Calculated properties

r2SCAN and HSE06 run on Bi2EuO4Cl (space group P4/mmm, No. 123) finished: ε_inf = 4.95, phonon contribution to the static permittivity = 19.4, refractive index n = 2.22, birefringence magnitude = 0.144, R (below Eg) = 0.144, clamped-ion polarisability = 18.6 Å³ per formula unit
r2SCAN + SOC run on Sn6SiO8 (space group F-43m, No. 216), mobile holes (h⁺) finished: thermoelectric power (TEP) at 900 K with doping of 1e+18 per cubic centimetre = 776 uV/K, thermoelectric power (TEP) at 900 K with doping of 1e+19 per cubic centimetre = 578 uV/K, thermoelectric power (TEP) at 900 K with doping of 1e+20 per cubic centimetre = 379 uV/K, thermoelectric power (TEP) at 900 K with doping of 1e+21 per cubic centimetre = 178 uV/K
HSE06 + SOC run on rhombohedral AgBiSe2 (space group R-3m), holes finished: thermoelectric power (TEP) at 900 K with doping of 1e+18 per cubic centimetre = 145 uV/K, thermoelectric power (TEP) at 900 K with doping of 1e+19 per cubic centimetre = 285 uV/K, thermoelectric power (TEP) at 900 K with doping of 1e+20 per cubic centimetre = 324 uV/K, thermoelectric power (TEP) at 900 K with doping of 1e+21 per cubic centimetre = 146 uV/K
r2SCAN+rVV10 and HSE06 run on magnesium manganese gallium selenide (MgMnGa4Se8) (space group P-4, No. 81) finished: stiffness matrix element C16 = 1.7 GPa
r2SCAN run on GdMoO4Cl (space group C2/m) (remark: without LO-TO splitting) finished: ω_max(Γ) = 962 cm⁻¹
HSE06 + SOC run on indium sulfide (InS) (space group Pnnm, No. 58), electrons in the conduction band finished: thermoelectric power (TEP) at 900 K with doping of 1e+18 per cubic centimetre = -588 uV/K, thermoelectric power (TEP) at 900 K with doping of 1e+19 per cubic centimetre = -391 uV/K, thermoelectric power (TEP) at 900 K with doping of 1e+20 per cubic centimetre = -205 uV/K, thermoelectric power (TEP) at 900 K with doping of 1e+21 per cubic centimetre = -100 uV/K
r2SCAN+U run on FeMgP2O7 (space group P-1, No. 2), at T = 300 K finished: lattice thermal conductivity = 5.2 W/(m K), isotope-pure lattice thermal conductivity (LTC) = 5.2 W/(m K), lattice thermal conductivity including grain-boundary scattering (100 nm grains) = 3.7 W/(m K), lattice thermal diffusivity = 2.2 mm²/s, volumetric specific heat at constant volume = 2.33 MJ/(m³ K), heat-capacity-weighted phonon–phonon linewidth in per cent of frequency = 1.9
r2SCAN run on calcium rhodium titanium oxide (Ca2RhTiO6) (space group P21/c, No. 14) finished: √⟨u_a²⟩ of Ti at 298 K = 0.065 angstrom, √⟨u_b²⟩ of Ti at 298 K = 0.064 angstrom, rms displacement of Ti along c at 298 K = 0.063 angstrom, √⟨u_a²⟩ of O at 298 K = 0.077 angstrom, √⟨u_b²⟩ of O at 298 K = 0.079 angstrom, rms displacement of O along c at 298 K = 0.078 angstrom